formula  case  method  remark  0 K thermochemical limit for the reaction [eV]
gas-phase electron-impact dissociative ionization e + GeH2F2 → GeH2F⁺ + F + 2e  -  B2GP-PLYP-D3(BJ)//ωB97X-D3(BJ)  not checked against measurements  13.74
gas-phase dissociative ionization e⁻ + AlMe2(OCH2CF3) → AlMe(OCH2CF3)⁺ (rearranged) + CH3 + 2 e⁻  -  ωB97M-V//ωB97X-D3(BJ)  not checked against measurements  9.59
gas-phase dissociative electron attachment e⁻ + BMe(OH)2 → BMe(OH)⁻ + OH  -  B2GP-PLYP-D3(BJ)//ωB97X-D3(BJ)  not checked against measurements  6.19
gas-phase electron-impact dissociative ionization SbOCl3 + e⁻ → SbOCl2⁺ (rearranged) + Cl + 2e⁻  -  CCSD(T)//ωB97X-D3(BJ)  not checked against measurements  12.14
gas-phase dissociative electron attachment e⁻ + AlCl(SMe) → Al(SMe) + Cl⁻  -  B2GP-PLYP-D3(BJ)//ωB97X-D3(BJ)  not checked against measurements  -0.17
dissociative electron ionisation of an isolated SiI molecule (products: Si, I⁺, 2 e⁻)  -  r2SCAN-D4//ωB97X-D3(BJ)  not checked against measurements  13.51
gas-phase ion-pair formation e⁻ + TiCpMe → TiMe⁺ + Cp⁻ + e⁻  -  CCSD(T)//ωB97X-D3(BJ)  not checked against measurements  9.23
gas-phase dissociative electron attachment e⁻ + EtCHO → CH2CHO + CH3⁻  parent molecule: propanal  PBE0-D3(BJ)//ωB97X-D3(BJ)  not checked against measurements  3.51
the gas-phase dissociative ionization e⁻ + TiBr2 → TiBr + Br⁺ + 2 e⁻  -  PBE0-D3(BJ)//ωB97X-D3(BJ)  not checked against measurements  16.06
B(SH)(g) + e⁻ → B(g) + SH⁻(g)  -  CCSD(T)//ωB97X-D3(BJ)  not checked against measurements  1.82
gas-phase ion-pair formation e⁻ + SiCl2(thf) → SiCl2⁻ + THF⁺ + e⁻  thf: tetrahydrofuran  ωB97M-V//ωB97X-D3(BJ)  not checked against measurements  8.96
gas-phase dissociative ionization e⁻ + Zn(OiPr) → Zn⁺ + OiPr + 2 e⁻  -  B2GP-PLYP-D3(BJ)//ωB97X-D3(BJ)  not checked against measurements  10.62
gas-phase dissociative ionization e⁻ + Sn(OH)(Me-amd) → Sn(Me-amd) + OH⁺ + 2 e⁻  Me-amd: N,N'-dimethylacetamidinato  PBE0-D3(BJ)//ωB97X-D3(BJ)  not checked against measurements  16.73
gas-phase dissociative electron attachment e⁻ + SeMe(SMe) → SeMe + SMe⁻  -  CCSD(T)//ωB97X-D3(BJ)  not checked against measurements  0.56
MoS(g) + e⁻ → Mo⁻(g) + S(g)  -  CCSD(T)//ωB97X-D3(BJ)  not checked against measurements  3.03
the gas-phase dissociative electron attachment e⁻ + Bi(SH)3 → Bi(SH)2⁻ + SH  -  r2SCAN-D4//ωB97X-D3(BJ)  not checked against measurements  0.40